Simulation summary

Cs2CaCdBr6 [Fm-3m, cubic] / DFT-HSE06 / calculated density: 4.120 g cm⁻³ / mean nearest-neighbor separation: 3.033 Å / a-axis lattice constant: 11.31 Å / mean bond length between the Ca site and its 6 nearest neighbours: 2.876 Å